Q: What does r²SCAN give for O8ReSm3 (space group P21/c)?
A: The depth of the self-trapped hole's level is 1.60 eV and the hole self-trapping energy is 0.69 eV.